hexagonal Ti2Co3Si in P6_3/mmc by r²SCAN (remark: the magnetic order is undecided) => maximum local moment m_max 0.08 Bohr magnetons, net magnetization 0.02 T, absolute spin polarisation at the Fermi level 8 %, energy of the lowest non-ferromagnetic order relative to the ferromagnetic state 0.0 meV per magnetic atom
tetragonal Ti2OSe2 in I4/mmm by r2SCAN+rVV10 => total magnetic moment per atom 0.0 Bohr magnetons per atom
orthorhombic CaTaWC in Amm2 by r²SCAN => total magnetic moment per atom 0.0 Bohr magnetons per atom
cubic Sc3ZrIr4BiSb3 in P-43m by r²SCAN => bulk elastic modulus 136 GPa